Crystal	Space group	System	Method	Average DOS within approximately ±0.4 eV of the Fermi level [states/eV per atom]
V2WC3	P-62c	-	PBE	0.758
SnSiGe2	R3m, no. 160	Sb at the Si position (site 2 of 2), 1 of 8 replaced	LDA	0.132